Computed values

compound; space group; system; functional; remark; result
Al3C4Nb2; P63/mmc, hexagonal; -; SevenNet-l3i5 (machine-learned potential); -; E_f -0.32 eV per atom
cubic Sc2O3; Ia-3; +2.25% shear strain between [001] and [110]; r2SCAN; doubtful; hole effective mass mh* harmonically averaged over directions 1.729 m_0
ilmenite-type zinc metasilicate; R-3, rhombohedral; +1.5% uniaxial strain along [1-100], other dimensions held; MACE-MPA-0 (machine-learned potential); -; "E_strained − E_unstrained 2.381 meV per atom; σ_uniaxial (tensile > 0) 5.361 GPa"
lanthanum phosphate; Cmcm, orthorhombic; -; LDA; -; hole effective mass mh* harmonically averaged over directions 1.711 m_0